Calculated properties

monoclinic Cd2Si2P3Bi (C2) was studied in PBEsol, where its compression modulus equals 68 GPa.
Within PET-OMAD-S (machine-learned potential), rhombohedral AgCu5 (R32) is found to have a compression modulus of 150 GPa.
Within MACE-MPA-0 (machine-learned potential), rhombohedral Zn6HgSe3Te4 (R3m) is found to have a compression modulus of 46 GPa.
cubic MgY3N (Pm-3m) was studied in PBEsol, where its compression modulus equals 77 GPa.